Formula	Space group	Case	Functional	Remark	Result
B2NP	P-4m2	at 4 GPa	GFN1-xTB (tight binding)	-	lowest ω$_{opt}$(Γ) (< 0 if imaginary) 387.5 cm-1
Ba2SiS4	Ama2	-	PBEsol+D3	doubtful: it includes the strain energy of another functional's geometry	heat of formation -1.69 eV atom⁻¹
GaCu$_2$Pd	P4/mmm, No. 123	-	HSE	-	average volume per atom 13.3 Å³ per atom
Ga$_2$In$_3$P$_4$As	Imm2, No. 44	biaxially strained by -0.5% in the (001) plane	DD-r²SCANH	-	calculated minimum direct energy gap 1.458 eV
CsGeO$_6$I	P312, No. 149	-	HSE	-	average volume per atom 16.8 Å³ per atom
TiW2Ga	P4/mmm	-	r²SCAN	-	average volume per atom 15.5 Å³ per atom
NbTaSc$_6$O$_2$	Fm$\bar{3}$m, No. 225	-	HSE	-	DOS near E$_F$ (about ±0.4 eV) 0.870 states/eV per atom; highest Γ-point phonon frequency of the simulation cell 395.5 cm-1; formation energy referenced to the Pm$\bar{3}$m phases of Sc$_3$NbO and Sc$_3$TaO -0.649 meV atom⁻¹
MoTi$_3$C$_3$N	R3m, No. 160	-	PET-OMat-S (machine-learned potential)	-	average volume per atom 10.1 Å³ per atom
chromatite (CrCaO$_4$)	-	external pressure of 2.5 GPa	PET-OMAD-S (machine-learned potential)	-	elastic constant C$_{44}$ 33.20 GPa; ν$_H$ 0.343; polycrystalline longitudinal elastic wave velocity v$_l$ 6.303 km s⁻¹; v$_t$ (polycrystal) 3.085 km s⁻¹; Debye temperature from elastic constants 438.0 K
Zr2FeZn	P4/mmm	-	HSE	-	magnetic moment 0.17 μB per atom
VCrTi2Ta2C6	C2	-	r²SCAN+rVV10	doubtful	DOS near E$_F$ (about ±0.4 eV) 0.313 states/eV per atom; spin polarisation of the electronic states near the Fermi level -10.87 %; maximum local spin moment 2.130 μ_B
In$_2$AgSc$_3$	P4/mmm, No. 123	-	PBEsol+SOC	-	DOS near E$_F$ (about ±0.2 eV) 0.864 states/eV per atom